DFT results

GaN(10-10) slab with each top Ga terminated by a single NH2 and each top N by a single H, C atom (in C2H3O2, which has no bond to the surface; bonded to 3 H and C) of reacted acetic acid (split into C2H3O2 (with no bond to the surface) and H (on N)), adsorption density 1.01 nm⁻² | PBEsol ΔSCF on r2SCAN+rVV10 geometries (remark: its lab check passed, but had no case like this; other products may be lower) | BE(C 1s) relative to E_vac of the surface prior to adsorption (single-line experimental calibration) 289.14 eV
hydroxylated (0001)-oriented α-Al2O3 slab with 5.1 singly coordinated and 5.1 bridging OH groups per nm², C atom (bonded to H, N and C; one of 2 alike) of intact adsorbed pyridine, adsorption density 0.73 nm⁻² | HSE06 ΔSCF on r2SCAN+rVV10 geometries (remark: a bond of the surface opens) | BE(C 1s) relative to E_vac of the surface prior to adsorption (single-line experimental calibration) 292.24 eV
amorphous HfO2 with 6.7 F atoms/nm², C atom (bonded to 3 H and C) of intact adsorbed acetic acid, adsorption density 0.84 nm⁻² | PBEsol ΔSCF on r2SCAN+rVV10 geometries (remark: its lab check passed, but had no case like this; one small patch, and a learned potential made the glass; the surface is metastable, as it has a lower form; at best metastable, as a reacted form is lower; a bond of the surface opens) | BE(C 1s) relative to E_vac of the surface prior to adsorption (single-line experimental calibration) 291.51 eV
hydroxylated monoclinic ZrO2(-111) surface (4.5 bridging OH/nm²), C atom (bonded to 3 H and Si; one of 3 alike) of intact adsorbed SiMe3(OEt), adsorption density 0.75 nm⁻² | PBEsol ΔSCF on r2SCAN+rVV10 geometries (remark: its lab check passed, but had no case like this; a bond of the surface opens) | BE(C 1s) relative to E_vac of the surface prior to adsorption (single-line experimental calibration) 289.52 eV
hydroxylated wurtzite ZnO(0001), with 5.6 bridging OH per nm², C atom (in C4H13N2Si; bonded to 3 H and N; one of 4 alike) of the adsorbed product of the step O-H* + SiH(NMe2)3 → O-SiH(NMe2)2* + HNMe2, coverage 0.92 per nm² | HSE06 ΔSCF on r2SCAN+rVV10 geometries (remark: its lab check passed, but had no case like this; the slab has an unscreened polarization field; the slab's own field lowers the top's lines by roughly 0.2 eV against the substrate's; the product may have lower forms) | BE(C 1s) relative to E_vac of the surface prior to adsorption (single-line experimental calibration) 289.59 eV
silanol-terminated SiO2 (α-cristobalite, (101) face) with 4.9 single ≡Si–OH sites per nm², C atom (in C7H9MgO3; bonded to H and 2 C; C-C 1.37 to 1.50 Å) of the adsorbed product of the step O-Mg(EtCp)* + O3 → O-Mg(EtCpO3)* (earlier: Mg(EtCp)2 binds at O-H and loses EtCp as EtCpH), adsorption density 0.61 nm⁻² | HSE06 ΔSCF on r2SCAN+rVV10 geometries (remark: its lab check passed, but had no case like this; the product may have lower forms) | BE(C 1s) relative to E_vac of the surface prior to adsorption (single-line experimental calibration) 289.01 eV
β-Si3N4(0001) with 6.0 NH2 and 6.0 NH per nm², C atom (in a molecule with no bond to the surface; bonded to O and 2 C; one of 2 alike) of intact adsorbed 2,2,6,6-tetramethyl-3,5-heptanedione (enol), coverage 0.67 per nm² | PBEsol ΔSCF on r2SCAN+rVV10 geometries (remark: its lab check passed, but had no case like this; less sure, as electrons probably drifted into a level that the hole pulls down) | BE(C 1s) relative to E_vac of the surface prior to adsorption (single-line experimental calibration) 291.53 eV
clean TiN(100) surface, C atom (in C5H5; bonded to H and 2 C, and to Ti of the surface; one of 2 alike) of reacted NiCp2 (split into C5H5Ni (on N) and C5H5 (on Ti)), adsorption density 0.86 nm⁻² | r2SCAN ΔSCF on r2SCAN+rVV10 geometries (remark: its lab check passed, but had no case like this; other products may be lower) | C 1s core-level binding energy relative to E_F (calibrated against one experimental peak) 284.10 eV
uncovered (100) face of copper, C atom (bonded to 3 H and C; one of 2 alike) of intact adsorbed Ru(EtCp)2, adsorption density 0.99 nm⁻² | r2SCAN ΔSCF on r2SCAN+rVV10 geometries (remark: its lab check passed, but had no case like this; partly dissociated, with a bond stretched by over 18%) | C 1s core-level binding energy relative to E_F (calibrated against one experimental peak) 285.21 eV
uncovered (111) face of rhodium, C atom (in C4CrO4; bonded to O and Cr, and to Rh of the surface; C-O 1.21 Å, C-Cr 1.90 Å, C-surface Rh 2.10 Å) of reacted Cr(CO)6 (split into C4CrO4 (on Rh) and 2 × CO (on Rh)), adsorption density 1.01 nm⁻² | r2SCAN ΔSCF on r2SCAN+rVV10 geometries (remark: its lab check passed, but had no case like this; other products may be lower) | C 1s core-level binding energy relative to E_F (calibrated against one experimental peak) 285.19 eV
uncovered (110) face of tungsten, C atom (in C5H5; bonded to H and 2 C, and to 2 W of the surface) of the adsorbed product of the step CoCp2 → Co(C5H5)* + C5H5*, adsorption density 0.88 nm⁻² | r2SCAN ΔSCF on r2SCAN+rVV10 geometries (remark: its lab check passed, but had no case like this; the product may have lower forms) | C 1s core-level binding energy relative to E_F (calibrated against one experimental peak) 284.26 eV
amorphous Al2O3 film with TaN(001) top and bottom electrodes and 4.8 × 10¹⁴ cm⁻² of extra oxygen, added C atom (bonded to 1 Ta at 1.82 Å and 2 Al at 1.94 to 2.10 Å; 2.1 Å into the amorphous Al2O3 from the electrode's outer plane) at C on O's site (2.1 Å into the amorphous Al2O3 from the electrode's outer plane) in a stack | r2SCAN ΔSCF (remark: atoms' shifts narrowly missed their lab check; one small model of the interface; the stack has a lower, rebuilt form; the oxide's binding energies are probably too high) | C 1s BE (vs. E_F, calibrated to one measured line) 280.78 eV